PET-OMat-S (machine-learned potential) gives orthorhombic ZrTiCoGe (space group Pmc2₁) (remark: doubtful: the cell and its end members may not have kept one structure) a mixing enthalpy with respect to Pmc21 Zr₂CoGe and Pmc21 Ti₂CoGe of 21.08 meV atom⁻¹.
DFT-r2SCAN predicts that monoclinic Zr₃TiCo₂Ge₂ (space group Pm) (remark: doubtful: the cell and its end members may not have kept one structure) has a mixing enthalpy with respect to Pmc21 Zr₂CoGe and Pmc21 Ti₂CoGe of 11.43 meV atom⁻¹.